Within r2SCAN+rVV10, F/W(110) with 7.1 F atoms nm⁻² adsorbed on the originally clean surface (0.85 nm^2 surface supercell) (remark: from a provisional projection) is found to have a mean F-W ICOHP (added F bonded to 2 W) of -2.96 eV and a mean F-W bond order ICOBI (added F bonded to 2 W) of 0.31.